## α-cristobalite SiO2(101) with 2.4 OSiMe3 and 2.4 OH per nm², Si atom (in a molecule with no bond to the surface; bonded to 3 O and C) of intact adsorbed SiPh(OMe)3, coverage 0.61 per nm²
r2SCAN+rVV10 results
remark: one of several forms of this termination
d_min(Si–O): 1.62 Å
longest Si–O bond length: 1.64 Å
Si–C bond length: 1.85 Å
Δz above the uppermost heavy atom of the adsorbate-free surface: 0.6 Å

## Ru(0001) surface with a 1/4 ML p(2×2) oxygen adlayer in hcp hollow sites, Si atom (bonded to 3 O and C) of intact adsorbed (3-aminopropyl)triethoxysilane, coverage 0.57 per nm²
r2SCAN+rVV10 results
d_min(Si–O): 1.63 Å
longest Si–O bond length: 1.67 Å
Si–C bond length: 1.87 Å
Δz above the uppermost heavy atom of the adsorbate-free surface: 2.2 Å